We ran RPBE//r²SCAN+rVV10 on the etch reaction CuO(s) + 2 H(Me2amd)(g) → Cu(Me2amd)2(g) + H2O(g) (Me2amd = N,N'-dimethylacetamidinate) of bulk CuO crystal (P21/c) (remark: only r2SCAN+rVV10 has a lab check's verdict; r2SCAN+rVV10 distorts this crystal's cell) and found that its overall reaction energy per atom removed is 0.57 eV.